At the HSE06 level, an H interstitial near the interface of pseudomorphic Al0.25Ga0.75As with GaAs(001) (distance from interface 1 0.1 Å into GaAs, charge +1 structure bonded to 1 As + 1 Ga, charge -1 structure bonded to 1 Ga) (remark: one site in one model; a metastable level; this method missed its lab check) shows a thermodynamic charge-state transition energy (0/-1) from the valence band top of Al0.25Ga0.75As of 0.52 eV and an E_CBM(Al0.25Ga0.75As) − ε(0/-1) of 1.06 eV.